{"compound": "rhombohedral magnesium tin fluoride MgSnF6", "space_group": "No. 148", "method": "DFT (PBEsol)", "remark": "doubtful: two programs disagree under PBEsol", "Poisson's ratio (Hill average)": -0.001}
{"compound": "tetragonal intermetallic Ta4Cu", "space_group": "No. 87", "method": "PET-OMat-S (machine-learned potential)", "remark": "without LO-TO splitting", "highest zone-center phonon [cm-1]": 168}
{"compound": "orthorhombic ordered Cd0.5Hg0.5S0.5Se0.5", "space_group": "No. 46", "method": "DFT-LDA", "shear modulus (Hill average) [GPa]": 13.83, "Young's modulus (Hill average) [GPa]": 38.63, "highest zone-centre vibration of the computed cell [cm⁻¹]": 286.6, "energy relative to the Pmm2 order [meV/atom]": 0.099, "Poisson's ratio (Hill average)": 0.396, "longitudinal speed of sound in a polycrystal [km/s]": 3.474}
{"compound": "Mn2FeCoNi2", "space_group": "P3m1", "method": "SOGGA", "magnetic moment [μB/atom]": 1.94}
{"compound": "BiZnPTe", "space_group": "R-3m", "system": "+1% biaxial strain in the (0001) plane", "method": "r2SCAN+D3(BJ)", "volume [Å³/atom]": 26.1}
{"compound": "cubic potassium rhenium fluoride KReF6", "space_group": "No. 225", "method": "SCAN+rVV10", "spin polarisation near the Fermi level [%]": 100, "largest spin moment on one atom [μB]": 1.625}
{"compound": "RhCo7", "space_group": "Fm-3m", "system": "+4.5% biaxial strain in the (001) plane", "method": "DFT (PBEsol)", "calculated band gap [eV]": 0.00}
{"compound": "monoclinic rubidium potassium telluride RbKTe5", "space_group": "No. 8", "method": "N12", "shear modulus (Hill average) [GPa]": 6.76, "Young's modulus (Hill average) [GPa]": 17.50, "Poisson's ratio (Hill average)": 0.293, "longitudinal speed of sound in a polycrystal [km/s]": 2.223, "transverse speed of sound in a polycrystal [km/s]": 1.202}
{"compound": "cubic intermetallic Co7Al", "space_group": "No. 225", "system": "+1.6% biaxial strain in the (001) plane", "method": "DFT (r2SCAN)", "density [g/cm³]": 8.171, "mean distance to the nearest neighbour [Å]": 2.492, "shortest distance from Co to its first shell of neighbours [Å]": 2.492, "longest distance from Co to its first shell of neighbours [Å]": 2.544, "strain normal to the (001) plane [%]": -2.605}
{"compound": "rhombohedral H6VO3F3", "space_group": "No. 160", "method": "LDA+U", "electron effective mass [m_e]": 7.78}
{"compound": "hexagonal magnesium cobalt arsenide MgCo6As4", "space_group": "No. 187", "method": "DFT (PBEsol)", "calculated band gap [eV]": 0.00}
{"compound": "tetragonal magnesium scandium germanide MgSc2Ge2", "space_group": "No. 127", "system": "+1.5% shear strain between [001] and [110]", "method": "DFT (PBEsol)", "density of states within about 0.2 eV of the Fermi level [states/eV per atom]": 0.347, "energy relative to the unstrained cell [meV/atom]": 1.087, "shear stress [GPa]": 1.233}